## MgO (Fm-3m), B on O's site
DD-RSH-CAM results
B displacement from the ideal lattice site, charge state +5: 1.79 Å
B displacement from the ideal lattice site, charge state +4: 1.80 Å